According to rev-vdW-DF2, CH<sub>3</sub>C(CH<sub>2</sub>)(CH<sub>3</sub>)NH<sub>2</sub>* → CH<sub>3</sub>C(CH)(CH<sub>3</sub>)NH<sub>2</sub>* + H* on Ru(0001) has a C-H bond length in the transition state (breaking bond) of 1.64 Å, a magnitude of the TS imaginary frequency with the slab atoms held fixed of 804 cm-1, a Bader charge on the adsorbate in the transition state (net) of -0.24 e and a ZPVE correction to the forward barrier height of -0.12 eV.